Simulation summary

According to PBEsol, aluminium sulfide (space group Pna2$_{1}$) has a median optical excitation energy of 6.012 eV.

According to PBEsol, Sr$_{2}$CaMgCl$_{8}$ (space group Cmmm) (+1% biaxial strain parallel to (100)) has an E(ε) − E(0) of 0.866 meV atom⁻¹ and an average in-plane stress (tensile positive) of 0.699 GPa.

According to HSE06, La$_{6}$Mn$_{2}$InGaS$_{14}$ (space group P3) (↑↓↑↓ spin stacking of (0001) planes) has a calculated VBM–CBM gap of 3.10 eV.

At the HSE06+D3 level, C$_{2}$H$_{8}$MgN$_{2}$O$_{4}$S$_{2}$ (space group P2$_{1}$/c) (pressure: 8 GPa) shows a calculated VBM–CBM gap of 4.94 eV.

According to HISS, TiVO$_{4}$ (space group Pmn2$_{1}$) has a V/N of 10.9 A^3/atom.

At the PBEsol level, Rb$_{2}$MgIBr$_{3}$ (space group Immm) shows an electron band mass of 0.35 m₀.

At the MACE-MPA-0 (machine-learned potential) level, HfTiFe$_{3}$Sb$_{2}$ (space group R3m) shows a Voigt–Reuss–Hill shear modulus of 79.42 GPa, a VRH Young's modulus of 207.1 GPa, a C11 of 286.1 GPa, a C12 of 133.9 GPa, a C13 of 119.7 GPa and a C33 of 267.6 GPa.

At the HSE06+BSE level, GeHfO3 (space group Pm-3m) shows a median optical excitation energy of 4.777 eV.